formula & system & theory & length of the shortest adsorbate-to-surface Si-Pd bond [angstrom] & length of the shortest adsorbate-to-surface H-Pd bond [angstrom] \\
\hline
SiH2Cl2(ads) on clean Pd(111) & coverage 0.95 per nm², reacted: split into SiCl2 (on Pd) and 2 × H (on Pd), 2 Si-H bonds opened & r2SCAN+rVV10 & 2.25 & 1.78 \\